{"formula": "Mo(110) at a terrace loading of 0.9 Br/nm²", "case": "etch step *MoBr3 + *Br → MoBr4(g) (the Mo is an adatom, and takes Br from the terrace), 1.12 nm² surface cell", "xc": "RPBE//r²SCAN+rVV10", "remark": "not checked against measurements; the initial surface has a lower form", "reaction energy to the adsorbed product in its lowest form found [eV]": 0.22}
{"formula": "hexagonal gallium nitride", "case": "Ba_Ga, defects of charge -1 at 1 × 10²⁰ cm⁻³, no scattering by free electrons or holes", "xc": "r²SCAN + T-matrix and Boltzmann transport", "remark": "this method missed its lab check on dopants that give free carriers; the defect's scattering is probably a little low", "κL (⊥ c, 300 K) [W/mK]": 81.0, "lattice thermal conductivity along the c axis at 300 K [W/mK]": 79.4}
{"formula": "2L MoSe2 (R-type, AbA BcB → AbA CaC sliding)", "case": "biaxial strain ε = -2%, site order: bottom to top, uppercase = anion", "xc": "optB86b-vdW", "remark": "the same calculation in r2SCAN+rVV10 missed its lab check; sensitive to the choice of valence shells", "shear domain wall width (Frenkel-Kontorova model) [nm]": 4.16}
{"formula": "surface step CH3C(O)NCH* + O* → CH3C(O)NC* + OH* on the (10-15) face of ruthenium", "xc": "RPBE//rev-vdW-DF2", "energy barrier measured from the isolated adsorbed reactants [eV]": 1.53}
{"formula": "short-circuited Al(111)/wurtzite AlN(0001)/Al(111) capacitor", "case": "10 cation layers thick, fcc Al strained to match the film, abrupt interfaces, single domain", "xc": "TASK on r²SCAN+rVV10 geometries", "remark": "the same calculation in HSE06 missed its lab check; an electrode reconstructed", "electron Schottky barrier height with polarization pointing away from the interface [eV]": 2.98, "Φn (P pointing toward the interface) [eV]": 3.12, "hole SBH at the interface on the tail side of the polarization vector [eV]": 3.03, "hole barrier height for polarization directed toward the interface [eV]": 2.89}
{"formula": "α-cristobalite SiO2(101) with 4.9 single silanols per nm²", "case": "band of the Si-O stretch of OH bonded to Hf and Si (mixed with the motion of the slab's own bonds; one mode per cell) at the reacting site before the step Hf-O-H* + HfCl4 → Hf-O-HfCl3* + HCl (earlier: HfCl4 binds at O-H and loses Cl as HCl, then H2O replaces the grafted group's Cl with OH, releasing HCl (three times)), 1.6 nm² cell", "xc": "r²SCAN+rVV10", "remark": "such values missed their lab check in r2SCAN+rVV10", "harmonic wavenumber [cm-1]": 857}
{"formula": "CH2CC* dissociation into CH2C* and C* on the Ru/Si-terminated (110) surface of CsCl-type RuSi", "xc": "harmonic transition-state theory on RPBE//rev-vdW-DF2", "log10 of the forward rate constant in s⁻¹ at 200 °C": -7.1, "log10 of the forward rate constant in s⁻¹ at 300 °C": -3.7, "log10 of the forward rate constant in s⁻¹ at 400 °C": -1.3, "log10 of the site-normalized backward rate constant in s⁻¹ at unit coverages, 300 °C": 1.6}
{"formula": "monoclinic hafnium oxide", "case": "V_O–N_O, charge +1, on the O site with 3 Hf at 2.04 to 2.14 Å and the O site with 4 Hf at 2.14 to 2.25 Å, atom: N with 4 Hf at 2.07 to 2.29 Å and 1 O at 2.64 Å, part of the defect", "xc": "DFT-r2SCAN", "ground-state q_Bader(N) [e]": -1.74}
{"formula": "gaseous 1,3-diisopropyltriazene (Htriaz)", "case": "C atom (bonded to 3 H and C; C-C 1.53 Å; one of 2 alike), isolated molecular species", "xc": "r²SCAN+rVV10", "C–H bond length [angstrom]": 1.09}
{"formula": "Al_3 cluster on the clean InP(110) surface", "case": "lowest-energy flat-lying configuration", "xc": "r²SCAN+rVV10", "remark": "may include a change of the surface itself; the flat form isn't level", "minimum Al–Al distance within the cluster [angstrom]": 2.85, "nearest-neighbour distance to surface P [angstrom]": 2.31, "total Bader charge of the cluster [e]": 3.41, "net Hirshfeld spin moment of the cluster [Bohr magnetons]": 0.6, "binding energy of the cluster to the surface, relative to the free cluster in the same frozen geometry (positive if bound) [eV]": 5.16}
{"formula": "β-Ga2O3 (C2/m) with substitutional Se_O at a concentration of 1.6×10²¹ cm⁻³ (2.78% of O sites)", "case": "periodic array of neutral dopants, site beside 3 Ga (1 of them tetrahedral), at the undoped r2SCAN lattice, no spin-orbit coupling", "xc": "TASK on r²SCAN geometries", "remark": "not checked against measurements", "calculated mean energy of the second-lowest impurity band in the gap (above the valence band edge) [eV]": 0.88, "calculated bottom of the second-lowest impurity band in the gap (above the valence band edge) [eV]": 0.70, "calculated top of the second-lowest impurity band in the gap (above the valence band edge) [eV]": 0.98, "filling of the second-lowest impurity band in the gap [%]": 100, "share on Se of the second-lowest impurity band in the gap [%]": 37, "share on Se's neighbors of the second-lowest impurity band in the gap [%]": 8}
{"formula": "Pd_ad on Pd/Si-terminated Pd2Si(10-10) (Fe2P type)", "case": "unreconstructed, termination with the lowest surface energy", "xc": "PBEsol + transition-state theory with r²SCAN vibrations", "remark": "the same calculation in r2SCAN missed its lab check on pure metals' adatoms; the vibrations may not be converged with the k-points; the crystal distorts easily, so it may depend on the cell; may be far off, as the crystal is nearly unstable", "log10 of the defect diffusivity along [001] in cm²/s at 300 °C": -10.1, "log10 surface mass diffusivity δD [cm³/s], stoichiometric crystal, [001] direction, 100 °C": -25.7, "log10 surface mass diffusivity δD [cm³/s], stoichiometric crystal, [001] direction, 300 °C": -20.8, "log10 surface mass diffusivity δD [cm³/s], stoichiometric crystal, [001] direction, 400 °C": -19.5}
{"formula": "gas-phase reaction WCl6 + H2O → WCl5(OH) + HCl", "xc": "CCSD(T)//PBE0-D3(BJ)", "remark": "not checked against measurements; the barrier from the reactants' complex may be much higher", "ΔH‡ (298 K), one step, relative to separated reactants [kJ/mol]": 89.5}
{"formula": "layered hexagonal (held flat) GaN with La on 33.3% of the cation sites", "case": "clamped to the wurtzite phase's (0001) plane at 0% biaxial strain, one quasi-random Ga32La16N48 cell", "xc": "DFT (LDA)", "remark": "not checked against measurements", "energy relative to the wurtzite film [meV per formula unit]": 310.7}
{"formula": "amorphous carbon-doped silicon oxide (SiCOH) with a methyl/Si molar ratio of one third (represented by Si30C10O55H30)", "case": "one NO molecule, one amorphous cell, at the diffusion path's bottleneck, nearest atom 1.45 Å from its center in the gas-free matrix, minimum penetrant–matrix distance N–H 2.37 Å", "xc": "r²SCAN+rVV10", "remark": "the glass is a bond-switching model; the search can miss sites where the gas takes an electron or reacts", "hop distance over the barrier [angstrom]": 1.4, "largest shift in position of a glass atom from before to after the hop [angstrom]": 0.8, "single-jump Ea from the less stable side (coarser settings) [eV]": 0.01, "energy barrier for that single jump from its lower-energy side at coarser settings [eV]": 0.05}
{"formula": "silicon-I", "case": "O_i–Ge_Si, in the q = 0 charge state", "xc": "DFT-r2SCAN", "remark": "such values missed their lab check; one k-point can split like atoms by about 0.3 eV; the frozen core may make Si's shifts 10 to 20% too large", "initial-state Si 2p core-level shift ΔEB with respect to the perfect crystal for the atom at 3.6 Å from the defect centre [eV]": 0.02, "average change in silicon 2p binding energy from its perfect-crystal value for 2 atoms 3.7 Å from the defect center (initial-state approximation) [eV]": -0.16, "initial-state Si 2p core-level shift ΔEB with respect to the perfect crystal for the atom at 4.6 Å from the defect centre [eV]": -0.20, "initial-state Si 2p core-level shift ΔEB with respect to the perfect crystal for the atom at 4.7 Å from the defect centre [eV]": 0.06, "initial-state Si 2p core-level shift ΔEB with respect to the perfect crystal for the atom at 5.0 Å from the defect centre [eV]": 0.02, "initial-state Si 2p core-level shift ΔEB with respect to the perfect crystal for the atom at 5.2 Å from the defect centre [eV]": 0.06}
{"formula": "H2O adsorbed on bare Ta(110)", "case": "coverage 0.81 per nm², intact", "xc": "rev-vdW-DF2", "remark": "at best metastable, as a reacted form is lower in r2SCAN+rVV10", "minimum O-Ta distance between adsorbate O and surface Ta [angstrom]": 2.43}
{"formula": "gas-phase dissociation Si(O)Me2 → Si(O)Me + CH3", "xc": "CCSD(T)//ωB97X-D3(BJ)", "remark": "not checked against measurements", "BDE(0 K) [eV]": 3.61}
{"formula": "amorphous multicomponent oxide with In, Ga and Zn cations in a mole ratio of 5:1:6", "case": "O atom (bonded to 1 In and 3 Zn; 3.63 Å from the defect) at an O vacancy (charge +2; the missing O was bonded to 2 In and 2 Zn; nearest metals In at 2.5 Å, Zn at 2.6 Å, Zn at 2.6 Å, Zn at 2.6 Å and In at 2.7 Å)", "xc": "HSE06 on r²SCAN geometries", "remark": "such values missed their lab check; a learned potential made the glass", "¹⁷O NMR quadrupolar coupling parameter C_Q [MHz]": -3.14}
{"formula": "interstitial O in amorphous In-Zn oxide (In:Zn = 1:3)", "case": "at a site where it rests at charge 0 as a peroxide ion, with O bonded to Zn at 1.94 Å, Zn at 2.08 Å, Zn at 2.15 Å, and O bonded to Zn at 1.99 Å, Zn at 2.14 Å, Zn at 2.29 Å, Fermi level at the conduction band minimum, against ½O2", "xc": "DFT-HSE06", "remark": "a learned potential made the glass; not checked against measurements, and a related check on crystals missed; one site in one model; includes a lasting rearrangement of the glass", "charged-state formation energy (q = -2) [eV]": -0.23}
{"formula": "underdense amorphous InGaZnO4 of density 5.24 g/cm³", "case": "O atom (bonded to 2 Ga and 1 Zn; 2.80 Å from the defect) at an O vacancy holding one H (charge +1; as H on metal; the missing O was bonded to 2 In and 1 Ga; nearest metals Ga at 1.8 Å, In at 2.3 Å, In at 2.4 Å, Ga at 3.3 Å and In at 3.4 Å)", "xc": "LAK on r²SCAN geometries", "remark": "such values missed their lab check; a learned potential made the glass", "¹⁷O NMR quadrupolar coupling parameter C_Q [MHz]": 4.98}
{"formula": "amorphous SiBCN with 8% H (modelled as Si28B24N54C8H10)", "case": "one Ne atom", "xc": "transition-state theory on r²SCAN on r²SCAN+rVV10 geometries", "remark": "not checked against measurements; the glass is a bond-switching model; uncertain by an order of magnitude or more; a real film may be far more permeable; in some cells the top is approximate, as no saddle converged", "lg P at 25 °C (permeability P in mol/(m·s·Pa), dilute permeant, median over 5 cells)": -22.6, "lg P at 200 °C (permeability P in mol/(m·s·Pa), dilute permeant, median over 5 cells)": -19.3, "lg P at 400 °C (permeability P in mol/(m·s·Pa), dilute permeant, median over 5 cells)": -17.6}
{"formula": "atomic O adlayer on W(110)", "case": "surface cell area 1.14 nm²", "xc": "r²SCAN+rVV10//rev-vdW-DF2", "mean reaction energy per adsorbate for forming the adlayer from O2(g), at 0.9 nm⁻² [eV]": -4.49, "mean reaction energy per adsorbate for forming the adlayer from O2(g), at 2.6 nm⁻² [eV]": -4.52, "mean reaction energy per adsorbate for forming the adlayer from O2(g), at 5.3 nm⁻² [eV]": -4.53, "mean reaction energy per adsorbate for forming the adlayer from O2(g), at 7.9 nm⁻² [eV]": -4.48, "mean reaction energy per adsorbate for forming the adlayer from O2(g), at 10.5 nm⁻² [eV]": -4.42, "mean reaction energy per adsorbate for forming the adlayer from O2(g), at 14.1 nm⁻² [eV]": -4.26}
{"formula": "amorphous multicomponent oxide with In, Ga and Zn cations in a mole ratio of 2:1:1", "case": "O atom (bonded to 2 In and 1 Zn; 3.75 Å from the defect) at an O vacancy (charge 0; the missing O was bonded to 2 In and 2 Zn; nearest metals Zn at 1.6 Å, Zn at 1.9 Å, In at 2.1 Å, In at 2.5 Å and Ga at 3.4 Å)", "xc": "LAK on r²SCAN geometries", "remark": "such values missed their lab check; a learned potential made the glass", "¹⁷O NMR quadrupolar coupling parameter C_Q [MHz]": 1.77}
{"formula": "monoclinic (P21/c) Hf0.5Zr0.5O2 with Ti on 6.25% of the cation sites", "case": "clamped to the polar phase's (001) plane at +3% biaxial strain, in its own lowest orientation, one quasi-random Hf15Zr15Ti2O64 cell", "xc": "r²SCAN+rVV10", "Bader charge of Ti (average) [e]": 2.35, "Bader charge of Hf (average) [e]": 2.72, "Bader charge of Zr (average) [e]": 2.68, "Bader charge of O (average) [e]": -1.34}
{"formula": "cubic tantalum carbide", "sg": "Fm-3m", "case": "N_i diffusion, P_N2 = 1 bar, hypothetical dilute solution with compound formation suppressed", "xc": "PBEsol + harmonic transition-state theory on rescaled r²SCAN geometries and vibrations", "remark": "not checked against measurements", "common logarithm of the permeability coefficient in atoms per metre per second at 100 °C": -47.7, "common logarithm of the permeability coefficient in atoms per metre per second at 400 °C": -18.4, "common logarithm of the permeability coefficient in atoms per metre per second at 800 °C": -4.7}
{"formula": "gas-phase dissociative electron attachment e⁻ + CoMe2 → CoMe + CH3⁻", "xc": "CCSD(T)//ωB97X-D3(BJ)", "remark": "not checked against measurements; spin-contaminated", "Eth (thermochemical, 0 K) [eV]": 2.19}
{"formula": "rock salt GaN with Er on 33.3% of the cation sites", "case": "stress-free, one quasi-random Ga32Er16N48 cell", "xc": "DFT (LDA)", "remark": "the same calculation in r2SCAN+rVV10 missed its lab check", "ΔE vs. wurtzite (B4) [meV per formula unit]": 388.6}
{"formula": "gas-phase reaction RuO3F2⁻ → RuO2F2 + O⁻", "xc": "ωB97M-V//ωB97X-D3(BJ)", "remark": "not checked against measurements; unsure, as CCSD(T) disagrees; spin-contaminated", "fragmentation energy at 0 K [eV]": 5.09}
{"formula": "amorphous indium gallium zinc oxide (In:Ga:Zn = 1:1:2 in atomic ratio) with interstitial oxygen", "case": "at a site where it rests at charge 0 as a peroxide ion, with O bonded to Ga at 2.14 Å, Zn at 2.16 Å, In at 2.22 Å, and O bonded to Ga at 1.91 Å, Zn at 2.10 Å, Zn at 2.11 Å", "xc": "HISS", "remark": "a learned potential made the glass; not checked against measurements, and a related check on crystals missed; one site in one model", "(0/2-) charge transition level below the CBM [eV]": 1.34, "(0/2-) charge transition level above the VBM [eV]": 1.98}
{"formula": "amorphous multicomponent oxide with In, Ga and Zn cations in a mole ratio of 2:2:1", "case": "In atom (with a share of the trapped electrons; neighbours O at 2.18, 2.19, 2.22, 2.25 and 2.32 Å; nearest metal In at 2.86 Å; 4.14 Å from the defect) at interstitial H (charge -1; as a hydroxyl; nearest metals Ga at 2.3 Å, In at 2.4 Å, In at 2.4 Å, Zn at 2.5 Å and Ga at 2.5 Å)", "xc": "DFT-r2SCAN", "remark": "not checked against measurements; a learned potential made the glass; it may ionize in a larger cell; metals trap two of the electrons, and in HSE06 such forms are almost never as stable as charge +1; without the cell's charged background, about 0.2 eV higher per unit of positive charge; with the core hole its sign may differ", "initial-state In 1s binding energy relative to the average for indium in the defect-free film [eV]": -0.07, "In 1s binding energy shift in the initial-state approximation, relative to the same atom without the defect [eV]": 0.41}
{"formula": "surface reaction NH3(ads) + F(ads) → NH2(ads) + HF(ads) on γ-TiAl(110), Al-terminated", "xc": "RPBE//rev-vdW-DF2", "remark": "not checked against measurements", "reaction energy for separately adsorbed reactants and products [eV]": 1.01}